DFT results

IrO(Me-amd) on Ir(111), Me-amd: N,N'-dimethylacetamidinate; RPBE//rev-vdW-DF2 (remark: the same calculation in rev-vdW-DF2 missed its lab check); reaction energy of formation from solid iridium and the gases CH4, NH3, H2O and H2: 6.82 eV
amorphous Si3N4, surface groups: 4.3 NH2/nm² + 4.3 NH/nm², reaction RuO4 → RuO4* (in which the surface's Si-N bond parts) at a full inhibitor layer of pivalic acid (bound by tBuCOOH + NH2* → C5H9O2* + NH3; 3.4 per nm²), less one molecule per cell,, A = 1.16 nm², P = 10 Pa; transition-state theory on optB88-vdW//r2SCAN+rVV10 (remark: not checked against measurements; from a constrained structure, not a true saddle; its edge-sharing tetrahedra may be unusually reactive; one patch of a glass that a learned potential made; the slab has a lower form; with estimated vibrations); common logarithm of the forward reaction rate coefficient (per second, from the adsorbed state) at 250 °C: -51.1
initially bare Al(110), after adsorbing 2.2 I per nm², reaction HI(g) → I(surface) + 1/2 H2(g), 0.90 nm² cell; r2SCAN+rVV10 (remark: this method missed its lab check); avg. reaction energy, zero to current coverage: -1.72 eV
amorphous In-Ga-Zn oxide (In:Ga:Zn = 1:2:1), O atom (bonded to 2 In and 2 Ga at 2.00 to 2.25 Å), defect-free, quenched sample 2; HSE06 on r2SCAN geometries (remark: such values missed their lab check; a learned potential made the glass); C_Q (e²qQ/h) of ¹⁷O: 3.43 MHz
CHCC adsorbed on Sc/Si-terminated ScSi(010) (axes c < a < b); RPBE//rev-vdW-DF2 (remark: the same calculation in rev-vdW-DF2 missed its lab check; the program warned about an electronic state); formation energy referenced to gas-phase CH4 and H2: 5.08 eV
NiSi [Pnma], (011) surface, outer planes as cut: Ni2/Si2/Si2/Ni2 at depths of 0.0/0.8/1.7/2.5 Å, axes: 5.2 × 3.4 × 5.6 Å; r2SCAN+rVV10//rev-vdW-DF2 (remark: not checked against measurements); surface energy σ: 2.9 J/m2
aqueous Si(OH)3-SnH3 + OH⁻ reaction (Si–Sn cleavage, SiGeSn cluster model), 1 M etchant, 3 more waters treated explicitly, associative channel; PBE0-D3(BJ)/SMD//B3LYP-D4 (remark: this method missed its lab check); Gibbs free energy of activation ΔG‡ at 25 °C for the greatest climb from the reactants or any previously reached minimum: 57.1 kJ/mol; decadic logarithm of the Eyring–Polanyi rate per bond in s⁻¹ at 25 °C with etchant at 1 mol dm⁻³: 2.8
fluorinated monoclinic HfO2(001), with 7.6 bridging F per nm², recoil ejection of O from the surface, T = 0 K, cell area A = 1.06 nm², E_recoil = 10.74 eV, outward and ⊥ surface, O bound to 2 substrate Hf atoms, height −0.21 Å relative to the topmost atom, single trajectory; r2SCAN molecular dynamics; outward z-displacement of O at time 65.53 fs: 3.56 Å
WF5(NH2)⁻(g) → WF4(NH2)⁻(g) + F(g); ωB97M-V//ωB97X-D3(BJ) (remark: not checked against measurements); energy change on dissociation at 0 K: 5.47 eV
fluorinated silicate glass (SiOF) containing 7 at.% F (Si36F8O68 cell), one NO molecule, at one cell's bottleneck, in a ring of 11 Si and 11 O atoms, centred 2.02 Å from the nearest atom of the undisturbed glass, closest contact O to F 2.61 Å, at the transition state; r2SCAN+rVV10 (remark: the glass is a bond-switching model; the search can miss sites where the gas takes an electron or reacts); highest harmonic vibrational wavenumber of the guest in the rigid glass: 1990 1/cm; guest harm. vib. freq. (2nd highest, glass fixed): 250 1/cm; harmonic vibrational frequency of the guest's 3rd highest mode with the glass atoms frozen: 230 1/cm; 4th highest harmonic frequency from the guest-only partial Hessian: 130 1/cm; 5th highest harmonic frequency from the guest-only partial Hessian: 80 1/cm
N(CH3)2 adlayer on the Si-terminated C54 TiSi2(111) surface, in-plane cell area 1.36 nm²; optB88-vdW//rev-vdW-DF2 (remark: not checked against measurements; the surface itself rearranges); E_f/adsorbate (mean) at 5.9 per nm², gas references CH4, NH3 and H2: 1.43 eV
CH2CH2OH adsorbed on Cu(111); rev-vdW-DF2; net Bader charge of the adsorbate: -0.24 e; adsorbate-induced work function change, one adsorbate per 0.9 nm²: -0.78 eV; highest unscaled harmonic adsorbate frequency ω_max: 3614 1/cm
ZrSi (zirconium silicide) [#63], point defect V_Si; r2SCAN (remark: this method missed its lab check on diffusion in compounds; a lower path may exist); migration barrier along b: 5.08 eV; activation energy for diffusion along b (formation + migration), stoichiometric crystal at 300 °C: 7.36 eV
alpha-quartz O2Si [#154], (P_Si–H_i) defect complex, charge 0, atom: P with 1 H at 1.40 Å and 4 O at 1.59 to 1.67 Å, part of the defect; HSE06 ΔSCF on r2SCAN geometries (remark: such values missed their lab check, which had only other elements); ΔEB(P 2p) relative to P_Si (q = +1): -2.66 eV
the reaction cyclo[C(CHCH3)CHCHCHCHCH]* + O* → cyclo[C(CHCH2)CHCHCHCHCH]* + OH* on Mo(111); r2SCAN+rVV10//rev-vdW-DF2 (remark: not checked against measurements); reaction energy relative to isolated adsorbed species, without coadsorbate interactions: 0.20 eV
CH3N(CH2)CH3 adsorbed on the Pt (111) facet; rev-vdW-DF2; shortest C–Pt bond length between adsorbate and surface: 2.06 Å; shortest N–Pt bond length between adsorbate and surface: 2.18 Å; intra-adsorbate C–N bond length: 1.49 Å
diamond cubic Si [#227], (C_Si–S_Si) defect complex, charge 0, atom: S with 3 Si at 2.30 to 2.31 Å, part of the defect; r2SCAN ΔSCF (remark: such values missed their lab check, which had only other elements; one k-point can split like atoms by about 0.3 eV; less sure, as charge may have moved towards the hole); ΔEB(S 2p) relative to S_Si (q = 0): 0.15 eV; final-state screening term in ΔEB(S 2p) relative to S_Si(q = 0): 0.38 eV
the gas-phase reaction Rh(thd)3 + H2 → RhH(thd)2 + Hthd, thd: 2,2,6,6-tetramethyl-3,5-heptanedionato; PBE0-D3(BJ); transition-state imaginary wavenumber (magnitude): 361 1/cm; H-H distance of the breaking bond at the TS: 0.761 Å; interatomic distance between rhodium and oxygen in the transition state, for the bond that breaks: 2.788 Å; r‡(O···H), forming: 1.876 Å; r‡(Rh···H), forming: 2.193 Å
H interstitial in amorphous InGaZnO4, 168-atom cell, configuration 8; HSE06 (relaxed in HSE06) (remark: a learned potential made the glass; the activation energy is too high, to judge by measurements; corrected for the glass's own relaxation); Em (long-range, from the deepest site), q = +1: 1.41 eV
wurtzite AlN with Y on 33.3% of the cation sites, (0001) film at -1% biaxial strain, one quasi-random Al32Y16N48 cell; r2SCAN+rVV10; average Born effective charge of Al perpendicular to the c axis: 2.61 e; average Born effective charge of Al along the c axis: 2.71 e; average Born effective charge of Y perpendicular to the c axis: 3.21 e; average Born effective charge of Y along the c axis: 3.33 e; average Born effective charge of N perpendicular to the c axis: -2.81 e; average Born effective charge of N along the c axis: -2.92 e
In3AlAs4 (indium aluminum arsenide) [#215], point defect Ni_In, chemically ordered alloy; r2SCAN+rVV10; Bader charge on Ni for defect charge state q = 0: 0.39 e; Bader charge on Ni for defect charge state q = -1: 0.40 e
vapor-phase conversion of Ni(CO)3 into NiH(NH2)(CO)3 via NH3 oxidative addition; PBE0-D3(BJ)//ωB97X-D3(BJ) (remark: the same calculation in ωB97M-V missed its lab check on transition metals' reaction enthalpies; a species has a lower, rearranged form); enthalpy of reaction at 298 K: 151.0 kJ/mol
ScAl7N8 (scandium aluminum nitride) [#8], point defect Zn_Al, ordered alloy, Wyckoff position 2a, coordinated by 4 N at an average distance of 1.91 Å; HSE06 (remark: a further charge may be stable; not checked against measurements); highest stable charge state: 0.00 e; lowest stable charge state q: -1 e
gas-phase reaction [AlMe2(SMe)]2 → 2 AlMe2(SMe); CCSD(T)//PBE0-D3(BJ) (remark: not checked against measurements); dissociation enthalpy at 298 K: 177.9 kJ/mol